tungsten diselenide (WSe$_{2}$), Se primary knock-on atom (PKA), 2H phase, one run with a 51.4 eV PKA bonded to 3 W atoms, 150-atom cell at 0 K, r2SCAN+rVV10 lattice constants, PKA launched ~3° off [10$\bar{1}$0] and 65° from the vector to a bonded neighbour, aimed 1.5 Å wide of the W atom 3.9 Å in front / r²SCAN molecular dynamics / number of surviving Se vacancies: 1 / number of surviving W vacancies: 0.00 / number of displaced atoms remaining (interstitial, off-site or antisite): 2 / number of same-species replacements: 1 / final PKA displacement: 6.6 Å